DFT results

1. bilayer with PbFI on top of phosphorene: r2SCAN+rVV10 binding energy Eb 13.2 meV/Å², vertical distance between the layers 3.64 Å, interfacial dipole shift -0.138 eV
2. bilayer with MgI2 on top of MoSi2N4: HSE06 with r2SCAN's spin-orbit shift calculated bandgap of MoSi2N4 2.40 eV, calculated bandgap of MgI2 4.25 eV
3. I-42m Cu2WS4(001) on F-43m GaAs(100): r2SCAN+rVV10 ideal work of separation 0.423 J/m², minimum atom–atom distance between film and substrate 2.78 Å, interface dipole (ID) -0.420 eV
4. bilayer with phosphorene on top of Bi2Te2Se: HSE06 with r2SCAN's spin-orbit shift calculated bandgap of phosphorene 1.55 eV